Si (elemental silicon), Al-Co pair (Al_Si–Co_i), charge 0, spin 1, about C3v symmetry, nucleus: Co with 1 Al at 2.42 Å and 9 Si at 2.47 to 2.77 Å, part of the defect and with the most spin; DD-PBE0 on HSE06 geometries (remark: transition-metal guests' couplings missed their lab check; the orbital term is left out, and may be large); isotropic HFC a_iso for cobalt-59: -113 MHz; b(⁵⁹Co) (defined by A_∥ = a + 2b): 9.59 MHz